Simulation summary

Ta5HfN6 (space group No. 164), neutral Hf vacancy defect, 48-atom supercell, elemental reference states / PET-OMAD-S (machine-learned potential) / formation energy: 1.93 eV
Ag5Au4 (space group No. 139) / r2SCAN / lattice constant a: 8.735 Å / lattice constant c: 4.106 Å / density: 14.07 g/cm³ / mean distance to the nearest neighbour: 2.897 Å / shortest distance between two atoms: 2.895 Å
Pd7Rh (space group No. 225), Cu incorporated on the Rh sublattice, substitution level 1/4 / HSE06 / density of states within about 0.4 eV of the Fermi level: 0.537 states/eV per atom / spin polarisation near the Fermi level: -68.45 % / largest spin moment on one atom: 1.658 μB
Ag8Sc2Ca3SrGe6 (space group No. 42) / PET-MAD-S 1.6 (machine-learned potential) / transverse speed of sound in a polycrystal: 2.030 km/s / elastic Debye temperature: 243.6 K
tricalcium dinitride(11-20) slab (space group No. 164), 9.6 Å thick film / HSE06 / calculated band gap: 1.31 eV; vs lab value: bulk Ca3N2 (α, anti-bixbyite, Ia-3): band gap = 1.55 eV
Ca4BaTe5 (space group No. 12) / PBEsol / volume: 33.2 Å³ per atom
W3MoCrN5 (space group P3m1), Ta substituting for W (site 2 of 3), 1 in 12 / LDA (remark: doubtful: it includes the strain energy of another functional's geometry) / substitution energy: -2.22 eV
Co3Si (space group No. 194), Ta incorporated on the Co sublattice, substitution level 1/18 / r²SCAN-L / density of states within about 0.4 eV of the Fermi level: 1.140 states/eV per atom
TiNbVSn (space group F-43m) / PBEsol / lowest optical phonon at the zone centre (negative if imaginary): 170.4 cm⁻¹
RuWGe2 (space group No. 225), neutral antisite W on the Ge sublattice, calculated in a cell of 32 atoms / r²SCAN+SOC / density of states within about 0.4 eV of the Fermi level: 0.907 states/eV per atom
Sr3SSe2(010) slab (space group No. 71), 6.1 Å thick film / HSE06 / calculated smallest direct gap: 3.483 eV
RhNb (space group No. 123), Sc incorporated on the Nb sublattice, substitution level 1/16 / HISS / density of states within about 0.4 eV of the Fermi level: 0.693 states/eV per atom
In4PtMg(100) slab (space group No. 140), 6.9 Å thick film / HSE06 / work function: 3.95 eV
In2S3 (space group Imm2), (110) surface, 11.2 Å film / HISS / calculated smallest direct gap: 3.300 eV; vs lab value: bulk In2S3 (β, I41/amd): smallest direct gap = 2.0 eV (300 K, optical)
VKSe2(11-20) slab (space group No. 194), 3.5 Å thick film / WC / largest spin moment on one atom: 2.213 μB
CuV2F12, sheet / HSE06 / calculated widest gap near the Fermi level: 4.170 eV / calculated gap between filled and empty levels: 4.170 eV / largest spin moment on one atom: 0.853 μB
Ti2HfSiO8 (space group No. 3), Se incorporated on the O sublattice (next to 1 Si), substitution level 1/16 / r2SCAN / lattice constant a: 4.951 Å / lattice constant b: 5.712 Å / lattice constant c: 4.806 Å / mean distance from the doped site to its nearest neighbour: 2.391 Å / change in volume per atom: 10.13 %
MoWSiGe3 (space group No. 8), neutral W vacancy defect, calculated in a cell of 36 atoms / r2SCAN / mean outward shift of the defect site's first shell of neighbours: -0.035 Å / largest shift of a host atom: 0.079 Å
Pd3RhCa2Ge4 (space group No. 115) / HSE06 / density of states within about 0.4 eV of the Fermi level: 0.348 states/eV per atom / shear modulus (Hill average): 41.37 GPa / Young's modulus (Hill average): 109.8 GPa / elastic constant C11: 150.9 GPa / elastic constant C12: 60.76 GPa / elastic constant C13: 95.36 GPa
AgAu2SrGe(100) slab (space group No. 44), 8.8 Å thick film / v2-sregTM / density of states within about 0.2 eV of the Fermi level: 0.420 states/eV per atom
Hg3S2Se(010) slab (space group No. 36), 3.6 Å thick film / HSE06 / calculated smallest direct gap: 1.681 eV
Au5Ni(100) slab (space group No. 12), 8.7 Å thick film / r2SCAN / surface energy: 0.98 J/m²
HfFe2F8 (space group No. 121) / SOGGA / magnetic moment: 0.73 μB per atom
Li3AsSSe3 (space group No. 8) / r2SCAN (remark: doubtful: the cell isn't fully relaxed) / hole mass (harmonic mean over directions): 1.150 m_e